{"formula": "Y6WO12", "sg": "R-3", "xc": "HSE06", "calculated least direct gap [eV]": 4.60}
{"formula": "monoclinic Cl1 N1 O2 Rb2", "sg": "Cm", "xc": "HSE06+D3", "calculated least direct gap [eV]": 4.71, "density [g/cm³]": 2.74, "energy above competing phases [meV/atom]": 11}
{"formula": "orthorhombic Br1 I1 Pb1", "sg": "Pnma", "xc": "HSE06", "calculated least direct gap [eV]": 3.45}
{"formula": "orthorhombic Ga1 O4 Sb1", "sg": "Pmc21", "xc": "HSE06", "calculated least direct gap [eV]": 3.65, "density [g/cm³]": 6.04, "expt.": "Ga1 O4 Sb1 (tetragonal, P42/mnm): density = 6.57 g/cm³"}
{"formula": "trigonal Hf1 O6 Sb2", "sg": "P3", "xc": "HSE06", "calculated least direct gap [eV]": 3.06}
{"formula": "trigonal Br1 C1 Cd1 Lu1", "sg": "P-3m1", "xc": "r²SCAN+D4", "calculated least direct gap [eV]": 1.69}
{"formula": "rhombohedral rubidium aluminum tantalum oxide (RbAl2TaO6)", "sg": "R-3", "xc": "HSE06", "calculated least direct gap [eV]": 5.85}
{"formula": "trigonal lithium iridium sulfide (LiIrS2)", "sg": "P-3m1", "xc": "r2SCAN", "calculated least direct gap [eV]": 1.56}
{"formula": "tetragonal Hg1 O2 P2 Th2", "sg": "P42/nmc", "xc": "HSE06", "calculated least direct gap [eV]": 0.70, "density [g/cm³]": 9.39, "energy above competing phases [meV/atom]": 64}
{"formula": "Ba3Ti2GeO9", "sg": "P-3m1", "xc": "r2SCAN", "calculated least direct gap [eV]": 2.78}
{"formula": "monoclinic Br1 La1 S1", "sg": "P21/c", "xc": "HSE06", "calculated least direct gap [eV]": 3.75}
{"formula": "orthorhombic Br3 Ge1 K1", "sg": "Pna21", "xc": "r²SCAN+rVV10", "calculated least direct gap [eV]": 2.30}